First-principles data

Within r2SCAN+rVV10, an O atom (bonded to C, and to Ti of the surface; accepting an H bond from O) of intact adsorbed acetylacetone (enol) on hydroxylated anatase TiO2(001) at a terminal OH coverage of 4.7 nm⁻² (θ = 0.78 nm⁻²) (remark: the real surface's full reconstruction is left out) is found to have a d(O–C) of 1.28 Å, a bond length between adsorbate O and surface Ti of 2.22 Å, a H-to-acceptor distance in the hydrogen bond received from oxygen of 1.54 Å and a height z (z = 0 at the top heavy atom of the adsorbate-free surface) of 0.5 Å. Within r2SCAN+rVV10, an O atom (in COS; bonded to C, and to Si of the surface) of reacted COS (inserted into a surface Si-Si bond) on Si(100)-(2×1) slab with one OH at the same end of every dimer in a row and one H at the opposite end (θ = 0.85 nm⁻²) (remark: the surface is metastable, as it has a lower form; other products may be lower) is found to have a d(O–C) of 1.33 Å, a bond length between adsorbate O and surface Si of 1.68 Å and a height z (z = 0 at the top heavy atom of the adsorbate-free surface) of -0.6 Å. An O atom (in C6H14O2Ti; bonded to C and Ti, and to Hf of the surface) of the adsorbed product of the step O-H* + O-Ti(OiPr)3* → (O)2Ti(OiPr)2* + iPrOH (earlier: Ti(OiPr)4 binds at O-H and loses OiPr as iPrOH) on monoclinic HfO2(-111) hydroxylated to 2.3 bridged and 2.3 terminal OH groups/nm² (θ = 0.76 nm⁻²) was studied in r2SCAN+rVV10 (remark: the product may have lower forms), where its d(O–C) equals 1.45 Å, its d(O–Ti) equals 2.01 Å, its bond length between adsorbate O and surface Hf equals 2.18 Å and its height z (z = 0 at the top heavy atom of the adsorbate-free surface) equals 0.4 Å. Within r2SCAN+rVV10, an O atom (in CHO2; bonded to C, and to Zn of the surface; one of 2 alike) of the adsorbed product of the step OH* + HCOOH → O2CH* + H2O on hydroxylated wurtzite ZnO(0001) (5.6 bridging OH/nm²) (θ = 0.92 nm⁻²) (remark: the slab has an unscreened polarization field; the product may have lower forms) is found to have a d(O–C) of 1.25 Å, a bond length between adsorbate O and surface Zn of 2.02 Å and a height z (z = 0 at the top heavy atom of the adsorbate-free surface) of 0.6 Å.